Simulation summary

## Cu2SiSe4 (No. 121), neutral point defect Cu_{Si}, 35-atom cell, from the pure elements
LDA results
remark: doubtful: it includes the strain energy of another functional's geometry
E_form: 1.99 eV

## Pd-Au-Sn compound Pd2AuSn (No. 123), neutral point defect Pd_{Au}, 32-atom cell, from the pure elements
PBEsol results
E_form: -0.74 eV

## Rh2ZnB (P21/m), neutral Rh-on-Zn antisite, 32-atom cell, from the pure elements
PBEsol results
E_form: 1.35 eV

## Na5H4F (No. 166), neutral point defect Na_{i}, 30-atom cell, from the pure elements
SCAN+rVV10 results
remark: doubtful: it includes the strain energy of another functional's geometry
E_form: 3.26 eV

## La3VAlS7 (lanthanum vanadium aluminum sulfide) (No. 173), neutral point defect Al_{La}, 24-atom cell, from the pure elements
LDA results
remark: not the ground state; doubtful: it includes the strain energy of another functional's geometry
E_form: 4.52 eV

## ScMnFeB2 (scandium manganese iron boride) (No. 119), neutral point defect V_{B}, 25-atom cell, from the pure elements
r2SCAN results
remark: doubtful
E_form: 2.22 eV

## IrCo2Ni2Al5 (P4mm), neutral Ni vacancy (next to 8 Al, 2 Co and 4 Ni), 40-atom cell, from the pure elements
PET-OMat-S (machine-learned potential) results
E_form: 1.31 eV

## HfSn3S7Se (No. 160), neutral point defect V_{S} (site 2 of 3), 24-atom cell, from the pure elements
MACE-MPA-0+D3(BJ) (machine-learned potential) results
E_form: 1.77 eV

## Pt-Au-Cu compound PtAu2Cu3 (No. 12), neutral point defect V_{Cu} (next to 6 Au, 4 Cu and 2 Pt), 36-atom cell, from the pure elements
r²SCAN+SOC results
remark: doubtful: it includes the strain energy of another functional's geometry
E_form: 0.81 eV

## Al4PAs2Sb (Amm2), neutral P-on-Al antisite (next to 2 As and 2 P), 32-atom cell, from the pure elements
PET-OMat-S (machine-learned potential) results
E_form: 2.60 eV

## CrVO4-type aluminium phosphate, neutral point defect V_{O} (3-fold site), 48-atom cell, from the pure elements
LDA results
remark: doubtful: it includes the strain energy of another functional's geometry
E_form: 5.90 eV

## Y5InAl4 (P4/mmm), neutral Y vacancy (site 1 of 3), 40-atom cell, from the pure elements
PBEsol results
E_form: 1.88 eV

## V5Ga3 (I-4m2), neutral Ga vacancy (next to 2 Ga and 10 V), 32-atom cell, V-rich
PET-OMAD-S (machine-learned potential) results
E_form: 2.17 eV

## Mn2Zn5Ga (Pbam), neutral Zn vacancy (site 3 of 3), 32-atom cell, from the pure elements
HSE06 results
remark: doubtful: it includes the strain energy of another functional's geometry
E_form: 0.76 eV

## B4P3As (P3m1), neutral B vacancy (site 3 of 4), 32-atom cell, from the pure elements
HSE06 results
remark: doubtful: it includes the strain energy of another functional's geometry
E_form: 2.75 eV

## Mg2PbF6 (magnesium lead fluoride) (No. 162), neutral point defect Mg_{i}, 27-atom cell, from the pure elements
SevenNet-l3i5 (machine-learned potential) results
E_form: 1.39 eV